DFT results

gaseous Ir(CO)2(NO) (name: dicarbonyl(nitrosyl)iridium) was studied in CCSD(T)//ωB97X-D3(BJ) (remark: not checked against measurements), where its ionization energy without geometry relaxation equals 9.10 eV, its adiabatic ionization potential equals 8.69 eV, its vertical first electron affinity equals 1.82 eV, its adiabatic electron affinity EA_ad equals 2.10 eV and its E(neutral) − E(anion) at the anion's equilibrium geometry equals 2.23 eV. Within r2SCAN-D4//ωB97X-D3(BJ), gaseous P(NMe2) (name: (dimethylamido)phosphorus) (remark: not checked against measurements) is found to have an ionization energy without geometry relaxation of 6.85 eV, an adiabatic ionization potential of 6.82 eV, a vertical first electron affinity of 0.50 eV, an adiabatic electron affinity EA_ad of 0.68 eV and an E(neutral) − E(anion) at the anion's equilibrium geometry of 0.70 eV. Within r2SCAN-D4//ωB97X-D3(BJ), gaseous ZrCpF (name: (cyclopentadienyl)fluorozirconium) (remark: not checked against measurements) is found to have an ionization energy without geometry relaxation of 6.25 eV, an adiabatic ionization potential of 6.19 eV and a vertical first electron affinity of 0.64 eV. gaseous AlMe(acac) (name: (acetylacetonato)(methyl)aluminium) was studied in ωB97M-V//ωB97X-D3(BJ) (remark: not checked against measurements), where its ionization energy without geometry relaxation equals 5.91 eV, its adiabatic ionization potential equals 4.73 eV and its vertical first electron affinity equals 0.33 eV. gaseous ZrCl3(NCO) (name: trichloro(isocyanato)zirconium) was studied in ωB97M-V//ωB97X-D3(BJ) (remark: not checked against measurements), where its ionization energy without geometry relaxation equals 11.47 eV, its adiabatic ionization potential equals 10.95 eV, its vertical first electron affinity equals 1.09 eV, its adiabatic electron affinity EA_ad equals 1.71 eV and its E(neutral) − E(anion) at the anion's equilibrium geometry equals 2.39 eV. gaseous TaCl(NMe2) (name: chloro(dimethylamido)tantalum) was studied in PBE0-D3(BJ)//ωB97X-D3(BJ) (remark: not checked against measurements; a ground state's spin is unsure), where its ionization energy without geometry relaxation equals 6.66 eV, its adiabatic ionization potential equals 6.49 eV, its vertical first electron affinity equals 0.57 eV, its adiabatic electron affinity EA_ad equals 0.63 eV and its E(neutral) − E(anion) at the anion's equilibrium geometry equals 0.90 eV. Within r2SCAN-D4//ωB97X-D3(BJ), gaseous TiCl3(OSiH3) (name: trichloro(siloxo)titanium) (remark: not checked against measurements) is found to have an ionization energy without geometry relaxation of 10.62 eV, a vertical first electron affinity of 1.34 eV, an adiabatic electron affinity EA_ad of 2.04 eV and an E(neutral) − E(anion) at the anion's equilibrium geometry of 2.57 eV. gaseous ZrF(NMe2) (name: (dimethylamido)fluorozirconium) was studied in B2GP-PLYP-D3(BJ)//ωB97X-D3(BJ) (remark: not checked against measurements; a ground state's spin is unsure), where its ionization energy without geometry relaxation equals 6.29 eV, its adiabatic ionization potential equals 6.01 eV, its vertical first electron affinity equals 0.60 eV and its adiabatic electron affinity EA_ad equals 0.70 eV. gaseous GaCl2(dmp) (name: dichloro(3-dimethylaminopropyl)gallium) was studied in r2SCAN-D4//ωB97X-D3(BJ) (remark: not checked against measurements), where its ionization energy without geometry relaxation equals 8.97 eV, its adiabatic ionization potential equals 8.27 eV, its AEA with rearrangement upon electron attachment equals 0.23 eV and its VDE (rearranged anion) equals 2.37 eV. Within PBE0-D3(BJ)//ωB97X-D3(BJ), gaseous Ni(PH3) (name: (phosphine)nickel) (remark: not checked against measurements; the double hybrid and the other functionals disagree) is found to have an ionization energy without geometry relaxation of 6.17 eV, a vertical first electron affinity of 0.26 eV and an adiabatic electron affinity EA_ad of 0.54 eV. gaseous HfCl2(OMe) (name: dichloro(methoxo)hafnium) was studied in ωB97M-V//ωB97X-D3(BJ) (remark: not checked against measurements), where its ionization energy without geometry relaxation equals 7.38 eV, its adiabatic ionization potential equals 7.12 eV, its vertical first electron affinity equals 0.90 eV, its adiabatic electron affinity EA_ad equals 0.95 eV and its E(neutral) − E(anion) at the anion's equilibrium geometry equals 1.03 eV. gaseous In(SiH3)2 (name: bis(silyl)indium) was studied in ωB97M-V//ωB97X-D3(BJ) (remark: not checked against measurements), where its ionization energy without geometry relaxation equals 6.87 eV, its adiabatic ionization potential equals 6.01 eV, its vertical first electron affinity equals 1.29 eV, its adiabatic electron affinity EA_ad equals 2.00 eV and its E(neutral) − E(anion) at the anion's equilibrium geometry equals 2.51 eV.